Calculated properties

Task: estimate the r2SCAN+U+rVV10 result for the (001) CuReO₄ surface in #63.
Answer: surface energy 0.43 J/m²

Task: estimate the r2SCAN meta-GGA result for the (001) Ni₇Pt₄Te surface in #139.
Answer: surface energy 0.09 J/m²

Q: What does r2SCAN meta-GGA give for the (112) surface of CaY₇Si₃O₁₆(AsO₄) in #1?
A: The surface energy is 1.22 J/m².

Task: estimate the r2SCAN meta-GGA result for the (102) surface of Rh2InAl in P4/mmm.
Answer: surface energy 1.57 J/m²

Q: What does r2SCAN meta-GGA give for the (110) surface of La2TiO5 in Pnma?
A: The surface energy is 0.79 J/m².

Q: What does r2SCAN meta-GGA give for the (100) surface of Nb9O21(PO4) in C2?
A: The surface energy is 0.98 J/m².

Task: estimate the r2SCAN+rVV10 result for the (01-11) surface of MgZnGe2Te5 in P3m1.
Answer: surface energy 0.28 J/m²

Task: estimate the r2SCAN meta-GGA result for the (001) Pd₉Au₂Hg₂InSb₂ surface in #38.
Answer: surface energy 0.78 J/m²

Q: What does r2SCAN meta-GGA give for the (301) Ta₅GaSi₃ surface in #62?
A: The surface energy is 2.21 J/m².

Task: estimate the r2SCAN+rVV10 result for the (11-2) surface of Hg2In4Sn2SeS11 in C2/m.
Answer: surface energy 0.45 J/m²

Q: What does r2SCAN meta-GGA give for the (051) Mg₂Nb₅Ir₅Zn₃Sb₂ surface in #44 (remark: may be polar)?
A: The surface energy is 1.77 J/m².

Q: What does r2SCAN+rVV10 give for the (013̄) Ti₁₆N₁₇ surface in #2?
A: The surface energy is 1.80 J/m².

Q: What does r2SCAN meta-GGA give for the (010) NbMo₂Ga₂B₄ surface in #71?
A: The surface energy is 1.41 J/m².

Q: What does r2SCAN meta-GGA give for the (001) Cs₂C₁₄Te₃ surface in #1?
A: The surface energy is 0.03 J/m².

Task: estimate the r2SCAN meta-GGA result for the (107) Y₃Ge₈ surface in #71.
Answer: surface energy 0.82 J/m²

Task: estimate the r2SCAN meta-GGA result for the (210) K₃TaO₄ surface in #31.
Answer: surface energy 0.37 J/m²

Q: What does r2SCAN+rVV10 give for the (0001) surface of Pb2Bi2Te5 in P-3m1?
A: The surface energy is 0.17 J/m².

Q: What does r2SCAN meta-GGA give for the (010) surface of Be3MoN4 in Pmn21?
A: The surface energy is 0.99 J/m².

Task: estimate the r2SCAN+rVV10 result for the (100) InN surface in #136.
Answer: surface energy 1.22 J/m²

Task: estimate the r2SCAN meta-GGA result for the (100) In₂GaN₃ surface in #33.
Answer: surface energy 1.50 J/m²

Task: estimate the r2SCAN+rVV10 result for the (101) surface of CoZn3 in I4/mmm.
Answer: surface energy 1.70 J/m²

Q: What does r2SCAN meta-GGA give for the (021) YPtAu₂ surface in #59?
A: The surface energy is 1.17 J/m².

Q: What does r2SCAN meta-GGA give for the (0001) surface of Ti4Pt2B9 in P3m1?
A: The surface energy is 1.95 J/m².

Task: estimate the r2SCAN meta-GGA result for the (001) NbAgZn surface in #67.
Answer: surface energy 1.08 J/m²

Q: What does r2SCAN+rVV10 give for the (20-21) surface of LiSrAs in P63/mmc (remark: perhaps lowered by a distortion)?
A: The surface energy is 0.91 J/m².

Task: estimate the r2SCAN meta-GGA result for the (011) Zr₃₆Ni₁₁PbN₁₂ surface in #25 (spin polarization neglected).
Answer: surface energy 1.90 J/m²

Q: What does r2SCAN meta-GGA give for the (100) surface of AgAu2Al3O6 in C2/m?
A: The surface energy is 1.02 J/m².

Q: What does r2SCAN+U+rVV10 give for the (101̄0) CuSiO₃ surface in #189?
A: The surface energy is 0.24 J/m².

Q: What does r2SCAN meta-GGA give for the (022̄7) Ba₃Y₄O₉ surface in #155?
A: The surface energy is 0.94 J/m².

Q: What does r2SCAN+rVV10 give for the (110) Sc₃CSb surface in #221?
A: The surface energy is 1.61 J/m².

Task: estimate the r2SCAN+rVV10 result for the (0001) Bi₂Se surface in #164 (a different cut).
Answer: surface energy 0.25 J/m²

Task: estimate the r2SCAN meta-GGA result for the (0001) Ba₂Si surface in #189.
Answer: surface energy 0.50 J/m²